DFT results

| Crystal | Symmetry | Theory | Remark | Formation energy [eV/atom] | experimental value |
|---|---|---|---|---|---|
| Ru$_4$V$_3$Ti | P4/mmm, tetragonal | MACE-MPA-0 (machine-learned potential) | - | -0.4 | - |
| AlGaIrCa | R3m, rhombohedral | HSE06 | doubtful: it includes the strain energy of another functional's geometry | -0.7 | - |
| AuAgO$_2$ | Pmmm, orthorhombic | MACE-MPA-0 (machine-learned potential) | - | -0.3 | - |
| NiTiSi$_4$ | R-3m, rhombohedral | HSE06 | doubtful: it includes the strain energy of another functional's geometry | -0.3 | - |
| BaPd2Al | Pmmn | N12 | - | -0.6 | - |
| ordered RuGe$_{0.2}$Si$_{0.8}$ | P4/mmm, tetragonal | PBEsol | - | -0.6 | - |
| In$_4$Cr | Im-3m, cubic | LAK | doubtful: it includes the strain energy of another functional's geometry | 0.2 | - |
| Au$_2$SiSe$_3$ | Imm2, orthorhombic | r2SCAN-L | doubtful: it includes the strain energy of another functional's geometry | -0.1 | - |
| CdPb$_3$Se$_3$Te | R3m, rhombohedral | optB88-vdW | - | -0.5 | - |
| CuCaTeF | P4/nmm, tetragonal | PBEsol | - | -1.9 | - |
| SnAuHf | F-43m, cubic | PBEsol | - | -0.3 | - |
| BiK$_3$F$_6$ | R3, rhombohedral | r2SCAN | - | -2.8 | - |
| MoVN | P31m, trigonal | HSE06 | doubtful: it includes the strain energy of another functional's geometry | -0.7 | - |
| Nb$_4$Ti$_2$N$_3$ | Cm, monoclinic | r2SCAN | - | -1.2 | - |
| Bi2Te3 | R3m | HSE06+D3(BJ) | doubtful: it includes the strain energy of another functional's geometry | -0.2 | Bi2Te3 (R-3m): formation enthalpy -77.4 kJ/mol (298 K) |
| GaSbO$_4$ | F-43m, cubic | WC | - | -1.0 | - |
| Ta$_2$MgC | R-3m, rhombohedral | r2SCAN+SOC | - | -0.4 | - |
| Sr2CaZn | P4mm | PBEsol | - | -0.1 | - |
| Rh$_2$ZrHfP$_2$ | R3m, rhombohedral | r2SCAN | - | -1.2 | - |
| AgNi$_3$Ru$_2$ | P4/mmm, tetragonal | MS1 | - | 0.2 | - |
| B$_4$NP$_2$As | Pmm2, orthorhombic | RPA@r2SCAN | - | -0.2 | - |
| MgCN$_2$ | I-4m2, tetragonal | r2SCAN | - | -0.7 | MgCN2 (R-3m): formation enthalpy -61 kcal/mol (298 K) |
| Zr$_3$HfC | Pm-3m, cubic | HSE06 | doubtful: it includes the strain energy of another functional's geometry | -0.3 | - |
| LiZn2GaPb | I-4m2 | r2SCAN | - | 0.1 | - |
| TiZrSnSe6 | R3 | optB88-vdW | doubtful: it includes the strain energy of another functional's geometry | -0.9 | - |
| SnSc$_2$P | Cmcm, orthorhombic | rVV10 | doubtful: it includes the strain energy of another functional's geometry | -1.0 | - |
| MoTa$_3$Si$_2$ | Cmmm, orthorhombic | PET-OMAD-S (machine-learned potential) | - | -0.3 | - |
| Sr2AgAuO4 | C2/m | r2SCAN | - | -1.7 | - |
| Al$_2$Au$_2$SeS$_3$ | P1, triclinic | RPA@r2SCAN | - | -0.9 | - |
| orthorhombic Ti$_2$MoWGe$_4$Si$_4$ | C222, orthorhombic | optPBE-vdW | - | -0.2 | - |
| Mo$_2$WTaAs$_4$ | Pmm2, orthorhombic | PET-MAD-S 1.6 (machine-learned potential) | - | -0.2 | - |
| NiAu4Li | P4/mmm | SevenNet-l3i5 (machine-learned potential) | - | -0.1 | - |